Compound & Symmetry & Case & Theory & Remark & Result & measured \\
\hline
ZnSiPBi & No. 160 & at 2 GPa & AM05 & doubtful: the k-mesh, or the interpolation on it, may be too coarse & density of states at the Fermi level 0.600 states/eV per atom; mean Fermi velocity 5.914 10⁵ m/s & - \\
tungsten molybdenum oxide (WMoO4) & No. 65 & +1.5% uniaxial strain along [010], other dimensions held & RPBE & - & density of states at the Fermi level 0.304 states/eV per atom & - \\
SbO2 & Fm-3m & on the lattice of BiO2 & PBEsol & - & density of states at the Fermi level 0.584 states/eV per atom; mean Fermi velocity 3.311 10⁵ m/s; shear modulus (Hill average) 35.62 GPa; Young's modulus (Hill average) 95.63 GPa; elastic constant C11 233.8 GPa; elastic constant C12 34.62 GPa & - \\
Zn2PI & No. 187 & - & PBEsol & - & density of states at the Fermi level 0.186 states/eV per atom; mean Fermi velocity 5.464 10⁵ m/s & - \\
Zr-Hf-Cu compound ZrHfCu2 & No. 51 & - & PBEsol & - & density of states at the Fermi level 0.898 states/eV per atom & - \\
fcc copper & - & - & PBEsol & - & density of states at the Fermi level 0.297 states/eV per atom; mean Fermi velocity 11.01 10⁵ m/s; shear modulus (Hill average) 58.83 GPa; Young's modulus (Hill average) 157.8 GPa; elastic constant C11 205.6 GPa; elastic constant C12 145.6 GPa & shear modulus 44 GPa (approximate value), Young's modulus 117 GPa (hard temper), C11 168 GPa (single crystal, 300 K), C12 122.1 GPa (single crystal, 298 K) \\
tantalum disilicide & No. 225 & - & PBEsol & - & density of states at the Fermi level 0.814 states/eV per atom; mean Fermi velocity 5.460 10⁵ m/s; energy relative to the Fddd structure 940.0 meV/atom & - \\
BaGeO2S & P4/mmm & at 10 GPa & PBE & - & density of states at the Fermi level 0.193 states/eV per atom & - \\